Task: estimate the DFT (r2SCAN) result for N on O's site with added F near the interface of amorphous SiO2 on amorphous InGaZnO4 (model 2) (1.5 Å into the amorphous InGaZnO4 from interface 1) (remark: one site in one model; a metastable level in HSE06; the glass itself may hold the carrier; includes a wider rearrangement of the stack; the same calculation in HSE06 missed its lab check).
Answer: thermodynamic transition level ε(+2/+1) relative to the valence band maximum of amorphous InGaZnO4 1.06 eV and thermodynamic transition level ε(+1/0) relative to the valence band maximum of amorphous InGaZnO4 0.59 eV